We ran r²SCAN+rVV10 on an isolated slab of 8 cation layers cleaved from bulk Fm-3m fluorite CeO2 parallel to (110) (clean slab with optimized in-plane lattice vectors, areas as cleaved) (remark: not checked against measurements; the k-mesh can miss a band edge) and found that its ionisation energy (mean of both faces) is 5.25 eV, its mean electron affinity of the two faces is 3.33 eV and its calculated energy gap (counting any surface states) is 1.92 eV.
We ran one-shot HSE06 on r²SCAN+rVV10 orbitals and geometries on a vacuum-separated ZrO2 (100) slab containing 8 cation planes and constructed from the antipolar orthorhombic structure (space group Pbca) (indices in the a, b, c = 10.1, 5.3, 5.1 Å setting, adsorbate-free) (remark: not checked against measurements; the k-mesh can miss a band edge) and found that its ionisation energy (mean of both faces) is 8.13 eV, its mean electron affinity of the two faces is 2.87 eV and its calculated energy gap (counting any surface states) is 5.26 eV.
We ran HSE06 on r²SCAN+rVV10 geometries on a free-standing (100) film of 2 cation layers cut from polar orthorhombic (Pca21) HfO2 (polar axis c, with 2 × (O replaced by 2 F) on each face per 25 Å² cell) (remark: not checked against measurements; the k-mesh can miss a band edge) and found that its ionisation energy (mean of both faces) is 10.73 eV, its mean electron affinity of the two faces is 3.96 eV and its calculated energy gap (counting any surface states) is 6.77 eV.
When a slab model of the orthorhombic Pca21 Hf0.5Zr0.5O2 (111) surface (free-standing, 8 cation layers) (polarized along c, alternating planes of hafnium and zirconium, 4 oxygen per 45 Å² of each face exchanged for 2 fluorine apiece) is calculated with one-shot HSE06 on r²SCAN+rVV10 orbitals and geometries (remark: this method missed its lab check; the k-mesh can miss a band edge), the bulk-based ionization potential (IP) of the positive polar face is 8.54 eV and the bulk-referenced IP on the negative side of the polarization is 11.36 eV.
We ran one-shot HSE06 on r²SCAN+rVV10 orbitals and geometries on a free-standing (100) film of 4 cation layers cut from body-centred tetragonal (P42/mnm) AlN (indices in the a, b, c = 5.3, 5.3, 3.1 Å setting, adsorbate-free) (remark: this method missed its lab check; the k-mesh can miss a band edge) and found that its ionisation energy from the bulk band edge (mean of both faces) is 6.74 eV.